DFT (r2SCAN) run on SrNbRuAs₂ (I-4m2, No. 119) finished: unsigned quadrupole coupling constant (QCC) of Nb = 64.1 MHz, position of the highest-frequency peak in the niobium NQR spectrum = 10.7 MHz, main component V_zz of the EFG tensor at Ru = 8.80 ×10²¹ V/m², electric field gradient asymmetry η at the ruthenium nucleus = 0.00, unsigned quadrupole coupling constant (QCC) of Ru = 97.9 MHz, position of the highest-frequency peak in the ruthenium NQR spectrum = 29.4 MHz